{"formula": "bare TiN(100)", "case": "reaction Ru(chd)(CO)3 → C9H7O3Ru* + H* (by C-H scission, on the surface's metal atoms; Ru(chd)(CO)3 = tricarbonyl(1,3-cyclohexadiene)ruthenium) at a full inhibitor layer of bis(dimethylamino)dimethylsilane (bound by SiMe2(NMe2)2 → SiC4H12N* + C2H6N*; 1.1 per nm²), less one molecule per cell,, 1.78 nm² cell, gas at 10 Pa", "xc": "transition-state theory on rev-vdW-DF2//r²SCAN+rVV10", "remark": "not checked against measurements; assumes that the H is carried off; no saddle was found; other bonds change too; the products lie above the transition state; with estimated vibrations", "log10 of the net turnover frequency in s⁻¹ at 150 °C, neglecting competing reactions": -0.4, "log10 of the net turnover frequency in s⁻¹ at 250 °C, neglecting competing reactions": -0.5, "log10 of the net turnover frequency in s⁻¹ at 350 °C, neglecting competing reactions": -0.6}
{"formula": "polar orthorhombic (Pca21) ZrO2 with Ce on 6.25% of the cation sites", "case": "(001) film at +1% biaxial strain, one quasi-random Zr30Ce2O64 cell, single domain, axis 1 the long one and 3 along the polarization as counted from fluorite", "xc": "DFT-LDA", "remark": "not checked against measurements", "d33,f (clamped film, out-of-plane) [pm/V]": -6.21}